Simulation summary

At the ωB97M-V//ωB97X-D3(BJ) level, the gas-phase reaction between Al(C2H5)3 and atomic Br yielding Al(C2H4)(C2H5)2 and HBr by abstraction (remark: this method missed its lab check on activation energies; the saddle lies below the separated products) shows a 298 K activation enthalpy for the doublet channel measured from the separated-reactant asymptote of -3.4 kJ/mol.